Calculated properties

* amorphous-phase InGaZnO4, O atom (bonded to 2 In and 1 Ga; 3.43 Å from the defect) at interstitial H (charge -1; as H on metal; nearest metals In at 1.9 Å, In at 2.0 Å, Ga at 3.2 Å, Ga at 3.3 Å and Ga at 3.4 Å): LAK on r2SCAN geometries (remark: such values missed their lab check; a learned potential made the glass; usually not the lowest form at this charge; includes a lasting rearrangement of the glass) ¹⁷O NMR quadrupolar coupling parameter C_Q 5.89 MHz